Relaxed structures from a DFT study of Rh(EtCp)(cod) adsorbed on Rh(111) precovered with 7.6 O per nm²

They can include metastable forms and reference structures, such as a clean host or a free molecule. Learned potentials proposed many of the starting structures, and made any amorphous part.

A slab (C15H21O12Rh101), relaxed in rev-vdW-DF2 with the first 50 atoms held:
149
Lattice="13.4753 0 0 -6.7377 11.67 0 0 0 27.5" pbc="T T F"
Rh 0 1.556 6
Rh 2.695 1.556 6
Rh 5.39 1.556 6
Rh 8.085 1.556 6
Rh 10.78 1.556 6
Rh -1.347 3.89 6
Rh 1.348 3.89 6
Rh 4.043 3.89 6
Rh 6.738 3.89 6
Rh 9.433 3.89 6
Rh -2.695 6.224 6
Rh 0 6.224 6
Rh 2.695 6.224 6
Rh 5.39 6.224 6
Rh 8.085 6.224 6
Rh -4.043 8.558 6
Rh -1.347 8.558 6
Rh 1.348 8.558 6
Rh 4.043 8.558 6
Rh 6.738 8.558 6
Rh -5.39 10.892 6
Rh -2.695 10.892 6
Rh 0 10.892 6
Rh 2.695 10.892 6
Rh 5.39 10.892 6
Rh 1.348 0.778 8.2
Rh 4.043 0.778 8.2
Rh 6.738 0.778 8.2
Rh 9.433 0.778 8.2
Rh 12.128 0.778 8.2
Rh 0 3.112 8.2
Rh 2.695 3.112 8.2
Rh 5.39 3.112 8.2
Rh 8.085 3.112 8.2
Rh 10.78 3.112 8.2
Rh -1.347 5.446 8.2
Rh 1.348 5.446 8.2
Rh 4.043 5.446 8.2
Rh 6.738 5.446 8.2
Rh 9.433 5.446 8.2
Rh -2.695 7.78 8.2
Rh 0 7.78 8.2
Rh 2.695 7.78 8.2
Rh 5.39 7.78 8.2
Rh 8.085 7.78 8.2
Rh -4.043 10.114 8.2
Rh -1.347 10.114 8.2
Rh 1.348 10.114 8.2
Rh 4.043 10.114 8.2
Rh 6.738 10.114 8.2
Rh 4.048 2.333 10.312
Rh 9.435 2.337 10.331
Rh 8.089 4.68 10.339
Rh 5.381 9.337 10.336
Rh 0.007 0.011 10.373
Rh 2.689 -0.001 10.376
Rh 5.386 0.002 10.392
Rh 8.073 0.012 10.369
Rh 1.357 2.342 10.368
Rh 6.737 2.339 10.414
Rh 12.113 2.33 10.352
Rh -2.696 4.672 10.382
Rh -0.007 4.679 10.357
Rh 2.701 4.656 10.374
Rh 5.397 4.668 10.412
Rh -1.344 6.987 10.367
Rh 1.355 7.016 10.365
Rh 4.032 6.988 10.382
Rh 6.735 7.017 10.369
Rh 9.42 7.005 10.391
Rh -2.689 9.326 10.36
Rh -0.013 9.337 10.363
Rh 2.688 9.34 10.394
Rh 8.082 9.329 10.391
Rh 4.043 11.651 10.37
Rh 10.809 1.527 12.544
Rh 0.002 1.578 12.542
Rh 5.383 1.509 12.596
Rh 2.713 1.574 12.58
Rh 4.057 3.827 12.584
Rh -1.417 3.884 12.594
Rh 1.348 3.869 12.64
Rh 9.486 3.907 12.605
Rh -2.723 6.131 12.6
Rh 2.715 6.181 12.573
Rh 8.059 6.258 12.596
Rh 3.999 8.537 12.575
Rh -2.65 10.871 12.571
Rh -0.054 10.924 12.614
Rh 5.403 10.927 12.552
Rh 8.083 1.566 12.689
Rh 6.763 3.897 12.666
Rh 0.008 6.183 12.682
Rh 5.317 6.197 12.671
Rh -4.101 8.523 12.674
Rh -1.381 8.531 12.676
Rh 1.378 8.572 12.657
Rh 6.716 8.589 12.709
Rh 2.759 10.861 12.654
Rh -5.378 10.979 12.651
O -0.1 3.071 13.844
O -3.971 10.18 13.842
O 1.283 10.181 13.844
O 9.543 0.79 13.851
O 4.063 2.299 13.877
O 8.179 3.163 13.873
O 1.459 5.431 13.879
O 6.757 5.495 13.859
O -2.762 7.628 13.858
O 0.01 7.777 13.854
O 5.26 7.809 13.877
O 6.676 10.232 13.875
H 12.697 0.86 15.129
H 11.607 2.977 15.439
H 1.716 2.46 15.564
H 4.881 10.495 15.646
H 3.074 0.502 15.759
C 11.945 0.922 15.928
C 11.328 2.17 16.124
H 9.182 2.126 16.235
H 0.229 4.593 16.218
H -5.085 11.27 16.331
H 3.524 11.332 16.39
C 4.622 11.269 16.384
C 1.41 2.724 16.574
C -4.077 11.612 16.611
H -3.446 10.724 16.754
C 10.042 2.388 16.882
C 0.62 3.863 16.924
H 9.951 3.466 17.086
Rh -0.49 1.983 17.523
H 6.113 10.289 17.61
C 1.75 2.008 17.77
C 5.173 10.844 17.759
C 2.626 0.801 17.875
H 9.544 0.616 18.063
H 3.652 1.146 18.109
C 9.989 1.611 18.214
C 0.438 3.863 18.338
H 4.476 10.137 18.252
H 2.307 0.202 18.745
C 12.203 0.341 18.675
C 11.358 1.459 18.862
H 9.323 2.142 18.911
C 1.092 2.693 18.854
H -0.114 4.601 18.914
H 12.927 0.129 19.472
H 11.515 2.044 19.775
H 1.148 2.406 19.903

A slab (C15H21O12Rh101), relaxed in rev-vdW-DF2 with the first 50 atoms held:
149
Lattice="13.4753 0 0 -6.7377 11.67 0 0 0 27.5" pbc="T T F"
Rh 0 1.556 6
Rh 2.695 1.556 6
Rh 5.39 1.556 6
Rh 8.085 1.556 6
Rh 10.78 1.556 6
Rh -1.347 3.89 6
Rh 1.348 3.89 6
Rh 4.043 3.89 6
Rh 6.738 3.89 6
Rh 9.433 3.89 6
Rh -2.695 6.224 6
Rh 0 6.224 6
Rh 2.695 6.224 6
Rh 5.39 6.224 6
Rh 8.085 6.224 6
Rh -4.043 8.558 6
Rh -1.347 8.558 6
Rh 1.348 8.558 6
Rh 4.043 8.558 6
Rh 6.738 8.558 6
Rh -5.39 10.892 6
Rh -2.695 10.892 6
Rh 0 10.892 6
Rh 2.695 10.892 6
Rh 5.39 10.892 6
Rh 1.348 0.778 8.2
Rh 4.043 0.778 8.2
Rh 6.738 0.778 8.2
Rh 9.433 0.778 8.2
Rh 12.128 0.778 8.2
Rh 0 3.112 8.2
Rh 2.695 3.112 8.2
Rh 5.39 3.112 8.2
Rh 8.085 3.112 8.2
Rh 10.78 3.112 8.2
Rh -1.347 5.446 8.2
Rh 1.348 5.446 8.2
Rh 4.043 5.446 8.2
Rh 6.738 5.446 8.2
Rh 9.433 5.446 8.2
Rh -2.695 7.78 8.2
Rh 0 7.78 8.2
Rh 2.695 7.78 8.2
Rh 5.39 7.78 8.2
Rh 8.085 7.78 8.2
Rh -4.043 10.114 8.2
Rh -1.347 10.114 8.2
Rh 1.348 10.114 8.2
Rh 4.043 10.114 8.2
Rh 6.738 10.114 8.2
Rh 4.047 2.332 10.312
Rh 9.436 2.337 10.333
Rh 8.09 4.68 10.339
Rh 5.383 9.339 10.335
Rh 0.007 0.011 10.378
Rh 2.689 0 10.377
Rh 5.386 0.002 10.393
Rh 8.073 0.012 10.37
Rh 1.356 2.342 10.372
Rh 6.738 2.34 10.416
Rh 12.114 2.329 10.356
Rh -2.696 4.671 10.384
Rh -0.009 4.678 10.358
Rh 2.7 4.654 10.371
Rh 5.397 4.668 10.409
Rh -1.345 6.986 10.365
Rh 1.354 7.017 10.359
Rh 4.033 6.987 10.378
Rh 6.736 7.018 10.367
Rh 9.42 7.005 10.393
Rh -2.69 9.327 10.361
Rh -0.014 9.339 10.36
Rh 2.689 9.341 10.391
Rh 8.083 9.33 10.393
Rh 4.043 11.651 10.371
Rh 10.811 1.525 12.549
Rh 5.385 1.509 12.595
Rh 0.001 1.58 12.553
Rh 2.713 1.575 12.586
Rh 4.056 3.832 12.583
Rh -1.418 3.878 12.607
Rh 1.339 3.859 12.647
Rh 9.485 3.908 12.605
Rh -2.721 6.131 12.599
Rh 2.714 6.182 12.558
Rh 8.06 6.261 12.597
Rh 4.001 8.539 12.566
Rh 1.382 8.578 12.637
Rh -2.652 10.873 12.575
Rh -0.055 10.924 12.613
Rh 5.403 10.928 12.563
Rh 8.088 1.564 12.695
Rh 6.764 3.897 12.665
Rh 0.004 6.181 12.66
Rh 5.319 6.195 12.662
Rh -4.099 8.527 12.68
Rh -1.385 8.536 12.665
Rh 6.721 8.592 12.705
Rh 2.76 10.866 12.656
Rh -5.378 10.98 12.658
O 0.011 7.778 13.838
O 1.282 10.176 13.846
O 9.555 0.791 13.859
O 4.069 2.305 13.87
O -0.109 3.061 13.864
O 8.177 3.165 13.869
O 1.446 5.433 13.865
O 6.755 5.497 13.861
O -2.756 7.63 13.862
O 5.268 7.807 13.866
O -3.968 10.187 13.853
O 6.671 10.23 13.877
H 2.159 7.636 15.191
H 3.253 5.529 15.505
H 3.233 9.689 15.604
H -0.31 6.568 15.728
C 2.942 7.598 15.956
H -1.606 8.598 16.079
C 3.57 6.354 16.154
H 5.72 6.38 16.166
H 0.819 4.189 16.265
C 3.539 8.938 16.348
H 4.636 8.885 16.291
H 0.012 9.261 16.389
C -0.045 6.206 16.718
C -0.98 9.092 16.836
C 4.887 6.148 16.858
C 0.569 4.946 17.006
H -1.431 10.072 17.047
H 4.979 5.077 17.096
Rh 1.984 6.58 17.628
H 2.123 9.956 17.633
C 3.068 9.4 17.741
C -0.22 6.928 17.941
H 5.443 7.962 17.946
C -0.885 8.259 18.114
C 5.009 6.973 18.156
H 3.793 10.115 18.177
C 0.764 4.857 18.419
H -1.903 8.079 18.509
C 2.825 8.256 18.699
H 5.714 6.468 18.834
C 3.677 7.143 18.87
H -0.359 8.82 18.906
H 1.197 4.017 18.956
C 0.336 6.1 18.988
H 2.14 8.487 19.524
H 3.56 6.575 19.8
H 0.351 6.354 20.047

A slab (C15H21O12Rh101), relaxed in rev-vdW-DF2 with the first 50 atoms held:
149
Lattice="13.4753 0 0 -6.7377 11.67 0 0 0 27.5" pbc="T T F"
Rh 0 1.556 6
Rh 2.695 1.556 6
Rh 5.39 1.556 6
Rh 8.085 1.556 6
Rh 10.78 1.556 6
Rh -1.347 3.89 6
Rh 1.348 3.89 6
Rh 4.043 3.89 6
Rh 6.738 3.89 6
Rh 9.433 3.89 6
Rh -2.695 6.224 6
Rh 0 6.224 6
Rh 2.695 6.224 6
Rh 5.39 6.224 6
Rh 8.085 6.224 6
Rh -4.043 8.558 6
Rh -1.347 8.558 6
Rh 1.348 8.558 6
Rh 4.043 8.558 6
Rh 6.738 8.558 6
Rh -5.39 10.892 6
Rh -2.695 10.892 6
Rh 0 10.892 6
Rh 2.695 10.892 6
Rh 5.39 10.892 6
Rh 1.348 0.778 8.2
Rh 4.043 0.778 8.2
Rh 6.738 0.778 8.2
Rh 9.433 0.778 8.2
Rh 12.128 0.778 8.2
Rh 0 3.112 8.2
Rh 2.695 3.112 8.2
Rh 5.39 3.112 8.2
Rh 8.085 3.112 8.2
Rh 10.78 3.112 8.2
Rh -1.347 5.446 8.2
Rh 1.348 5.446 8.2
Rh 4.043 5.446 8.2
Rh 6.738 5.446 8.2
Rh 9.433 5.446 8.2
Rh -2.695 7.78 8.2
Rh 0 7.78 8.2
Rh 2.695 7.78 8.2
Rh 5.39 7.78 8.2
Rh 8.085 7.78 8.2
Rh -4.043 10.114 8.2
Rh -1.347 10.114 8.2
Rh 1.348 10.114 8.2
Rh 4.043 10.114 8.2
Rh 6.738 10.114 8.2
Rh 4.046 2.339 10.332
Rh 9.434 2.335 10.336
Rh 0 4.665 10.337
Rh 2.7 4.67 10.32
Rh 8.088 4.674 10.342
Rh -1.349 7.003 10.349
Rh -2.699 9.331 10.337
Rh 5.38 9.327 10.344
Rh 8.078 0 10.395
Rh 1.356 2.341 10.372
Rh 6.736 2.337 10.413
Rh 12.122 2.337 10.382
Rh 5.387 4.662 10.43
Rh 10.765 4.676 10.386
Rh 1.333 7.02 10.426
Rh 4.037 6.985 10.387
Rh 6.74 7.011 10.366
Rh 9.426 7.001 10.412
Rh -0.005 9.336 10.359
Rh 2.69 9.339 10.369
Rh 8.08 9.318 10.394
Rh -6.732 11.668 10.352
Rh -4.058 11.669 10.357
Rh -1.355 11.666 10.385
Rh 4.051 11.664 10.367
Rh -2.711 10.902 12.533
Rh 5.42 10.928 12.536
Rh 5.387 1.522 12.571
Rh 10.835 1.547 12.576
Rh -0.006 1.616 12.555
Rh 2.661 1.567 12.565
Rh -1.365 3.851 12.556
Rh 1.327 3.859 12.582
Rh 9.439 3.872 12.592
Rh -0.013 6.179 12.568
Rh 2.649 6.167 12.564
Rh 8.093 6.246 12.607
Rh 3.982 8.512 12.622
Rh -0.068 10.91 12.584
Rh 2.747 10.876 12.635
Rh -5.395 10.972 12.646
Rh 8.082 1.509 12.705
Rh 4.046 3.883 12.727
Rh 6.742 3.883 12.67
Rh -2.743 6.16 12.687
Rh 5.383 6.217 12.65
Rh -4.081 8.549 12.693
Rh -1.36 8.527 12.66
Rh 1.322 8.535 12.693
Rh 6.731 8.581 12.696
O -3.984 10.21 13.848
O 9.549 0.776 13.876
O 4.042 2.184 13.855
O 8.15 3.124 13.873
O 2.566 4.697 13.882
O -1.289 5.363 13.851
O 6.786 5.476 13.866
O -2.725 7.742 13.89
O 5.321 7.779 13.881
O 2.71 9.328 13.903
O -0.061 9.424 13.872
O 6.676 10.222 13.863
H 0.387 1.329 15.005
H -0.149 3.688 15.174
H 5.441 11.345 15.385
H 10.655 3.49 15.583
C -0.449 1.623 15.676
H 3.042 2.695 15.723
H 3.761 0.41 15.792
C -0.728 3.001 15.801
H 11.021 0.88 15.927
C 12.052 0.527 16.066
C -2.019 3.568 16.345
H -4.494 11.382 16.392
H -1.865 4.646 16.508
H 1.881 5.002 16.46
C -3.439 11.564 16.645
C 2.671 2.92 16.721
H -2.941 10.589 16.748
C 2.07 4.157 17.119
Rh 0.599 2.45 17.409
C 12.289 0.033 17.506
H 10.346 2.052 17.464
H 6.326 10.92 17.491
C 11.018 2.9 17.664
C 3.426 0.714 17.93
C 2.773 2.059 17.869
H 4.634 11.219 17.895
H 4.499 0.867 18.158
H 10.43 3.621 18.252
C 12.743 1.123 18.448
C -1.276 2.428 18.5
C 1.734 4.061 18.496
H 3.013 0.157 18.788
C 2.13 2.754 18.95
H 1.248 4.828 19.093
H -0.213 0.767 19.345
H -1.102 2.99 19.424
H 2.024 2.375 19.965
